Within transition-state theory with Eckart tunneling on ωB97M-V//ωB97X-D3(BJ), the gas-phase reaction WO(OH)2Cl2 + H2O → WO(OH)3Cl + HCl (remark: this method missed its lab check on rates) is found to have a log10(k∞/k_coll) at 100 °C of -5.2, a log10(k∞/k_coll) at 200 °C of -5.1, a log10(k∞/k_coll) at 300 °C of -5.0 and a log10(k∞/k_coll) at 400 °C of -4.9. the gas-phase protolysis Rh(EtCp)(cod) + HCl → Rh(cod)Cl + EtCpH (EtCpH: 1-ethylcyclopentadiene, cod: 1,5-cyclooctadiene) was studied in transition-state theory with Eckart tunneling on ωB97M-V//ωB97X-D3(BJ) (remark: this method missed its lab check on rates), where its log10(k∞/k_coll) at 100 °C equals -14.7, its log10(k∞/k_coll) at 200 °C equals -12.5, its log10(k∞/k_coll) at 300 °C equals -11.1 and its log10(k∞/k_coll) at 400 °C equals -10.0. Within transition-state theory with Eckart tunneling on ωB97M-V//ωB97X-D3(BJ), the gas-phase ligand exchange WH2Cp2 + TiCl4 → WHCp2Cl + TiHCl3 (remark: not checked against measurements) is found to have a log10(k∞/k_coll) at 100 °C of -18.0, a log10(k∞/k_coll) at 200 °C of -15.5, a log10(k∞/k_coll) at 300 °C of -13.8 and a log10(k∞/k_coll) at 400 °C of -12.7. MoO2Br2 + GeH4 → MoH(O)2Br + GeH3Br (gas-phase ligand exchange) was studied in transition-state theory with Eckart tunneling on ωB97M-V//ωB97X-D3(BJ) (remark: not checked against measurements), where its log10(k∞/k_coll) at 100 °C equals -21.0, its log10(k∞/k_coll) at 200 °C equals -17.4, its log10(k∞/k_coll) at 300 °C equals -15.0 and its log10(k∞/k_coll) at 400 °C equals -13.4. the gas-phase reaction Hf(MeCp)2(CH3)2 + SiH3OSiOSiH3 → Hf(Si(CH3)(OSiH3)2)(MeCp)2(CH3) (second reactant: a molecular model of a twofold Si, which is a silylene; surface modeled: silica) was studied in transition-state theory with Eckart tunneling on ωB97M-V//ωB97X-D3(BJ) (remark: not checked against measurements; overstated, as the saddle lies below the reactants), where its log10(k∞/k_coll) at 100 °C equals -4.5, its log10(k∞/k_coll) at 200 °C equals -5.1, its log10(k∞/k_coll) at 300 °C equals -5.5 and its log10(k∞/k_coll) at 400 °C equals -5.7. Within transition-state theory with Eckart tunneling on ωB97M-V//ωB97X-D3(BJ), the gas-phase protolysis SiH(N(CH3)2)3 + CH3OH → Si(N(CH3)2)3(OCH3) + H2 (remark: this method missed its lab check on rates) is found to have a log10(k∞/k_coll) at 100 °C of -23.3, a log10(k∞/k_coll) at 200 °C of -19.7, a log10(k∞/k_coll) at 300 °C of -17.2 and a log10(k∞/k_coll) at 400 °C of -15.5. Within transition-state theory with Eckart tunneling on ωB97M-V//ωB97X-D3(BJ), vapor-phase H2S addition to RuOF4 producing Ru(OH)(SH)F4 (remark: not checked against measurements; spin-contaminated; needs a change of spin, so may be far slower; another path, which needs no crossing of spins, may set the rate; a far lower saddle may exist; may be far slower at low pressure) is found to have a log10 of the per-collision reaction probability at 100 °C for the triplet pathway in the high-pressure limit of -15.7, a log10 of the per-collision reaction probability at 200 °C for the triplet pathway in the high-pressure limit of -13.3, a log10 of the per-collision reaction probability at 300 °C for the triplet pathway in the high-pressure limit of -11.6 and a log10 of the per-collision reaction probability at 400 °C for the triplet pathway in the high-pressure limit of -10.3. the gas-phase ligand exchange SiH2I2 + AlI3 → SiHI3 + AlHI2 was studied in transition-state theory with Eckart tunneling on ωB97M-V//ωB97X-D3(BJ) (remark: not checked against measurements), where its log10(k∞/k_coll) at 100 °C equals -16.7, its log10(k∞/k_coll) at 200 °C equals -14.6, its log10(k∞/k_coll) at 300 °C equals -13.3 and its log10(k∞/k_coll) at 400 °C equals -12.3.